First-principles data

Formula; System; Method; Remark; BDE(0 K) [eV]
splitting of a free TaH2F2 molecule into neutral TaH2F and F fragments; -; CCSD(T)//ωB97X-D3(BJ); not checked against measurements; 6.68
splitting of a free IrF2 molecule into neutral IrF and F fragments; -; ωB97M-V//ωB97X-D3(BJ); not checked against measurements; 4.92
the gas-phase dissociation Ti(OtBu)3 → Ti(OtBu)2 + OtBu; -; B2GP-PLYP-D3(BJ)//ωB97X-D3(BJ); not checked against measurements; 4.83
gas-phase dissociation IrCp(cod) → IrCp + cod; cod: 1,5-cyclooctadiene; ωB97M-V//ωB97X-D3(BJ); not checked against measurements; 5.14